Calculated properties

TaCoRuCu [Pmmm] by r2SCAN meta-GGA → shortest Co–Cu distance 2.62 Å, shortest Ta–Ru distance 2.62 Å
La6FeSn2 [P-62m] by r2SCAN meta-GGA → shortest La–Fe distance 3.00 Å, shortest La–Sn distance 3.36 Å
Ac2SiO4(CO3) [P-1] by r2SCAN meta-GGA → shortest C–O distance 1.28 Å, shortest Si–O distance 1.62 Å, shortest Ac–O distance 2.53 Å
HgGe2S2 [R-3m] by r²SCAN+rVV10 → shortest Ge–S distance 2.41 Å, shortest Hg–Hg bond length 3.58 Å
V2Cr4Ga3C3 [C2/c] by r2SCAN meta-GGA → shortest Cr–C distance 1.98 Å, shortest V–C distance 2.00 Å, shortest Cr–Ga distance 2.64 Å
RuAl3 [Cmcm] by r2SCAN meta-GGA → shortest Ru–Al distance 2.53 Å
CaYGa [Cmcm] by r2SCAN meta-GGA → shortest Ga–Ga bond length 2.60 Å, shortest Y–Ga distance 3.04 Å, shortest Ca–Ga distance 3.13 Å
KZnBi [P63/mmc] by r²SCAN+rVV10 → shortest Zn–Bi distance 2.68 Å, shortest K–Zn distance 3.75 Å